Computed values

dilute Pb in Ag (295 °C, −0.3 GPa) | PBEsol energies in the five-frequency model (remark: positive pressure is hydrostatic tension) | Arrhenius activation energy of the solute diffusivity: 1.56 eV
dilute Sb in Ag (400 °C, −1.4 GPa) | PBEsol energies in the five-frequency model (remark: positive pressure is hydrostatic tension) | Arrhenius activation energy of the solute diffusivity: 1.71 eV
Tl in Cu at 430 °C and +1.5 GPa | PBEsol energies in the five-frequency model (remark: positive pressure is hydrostatic tension) | Arrhenius activation energy of the solute diffusivity: 1.71 eV
dilute Sb in Cu (365 °C, −1.5 GPa) | PBEsol energies in the five-frequency model (remark: positive pressure is hydrostatic tension) | Arrhenius activation energy of the solute diffusivity: 1.80 eV
dilute Sn in Rh (750 °C, −1.3 GPa) | PBEsol energies in the five-frequency model (remark: positive pressure is hydrostatic tension) | Arrhenius activation energy of the solute diffusivity: 3.81 eV